Calculated properties

r2SCAN on HSE06 geometries gives Mg on Si's site in diamond cubic Si (Fd-3m) (charge 0, spin 1, about C3v symmetry, nucleus: Si with 4 Si at 2.34 to 2.36 Å, 5.78 Å from the atom with the most spin, mean of 3 alike) (remark: the isotropic part lacks core polarization) a ²⁹Si isotropic hyperfine coupling constant of -2.01 MHz and an axial spin-dipolar term b of the ²⁹Si A-tensor (A∥ = a_iso + 2b) of -0.60 MHz.